First-principles data

* C4Si (R-3m): r²SCAN bulk modulus 302 GPa
* Mg2Cd2SiGeO8 (Imm2): MACE-MPA-0 (machine-learned potential) bulk modulus 157 GPa
* Sn2CSi5 (Cmm2): MACE-MPA-0 (machine-learned potential) bulk modulus 66 GPa
* PbTaO3 (Pm-3m), at 20 GPa: CHGNet 0.3.0 (machine-learned potential) bulk modulus 224 GPa